Simulation summary

r2SCAN on rescaled RPBE geometries gives Co (P63/mmc) (FM) (remark: this functional tends to overestimate metals' moments) a total magnetic moment per atom of 1.8 μB/atom. Measurements on Co (phase not stated) find a saturation moment per atom of 1.72 μB (saturation moment).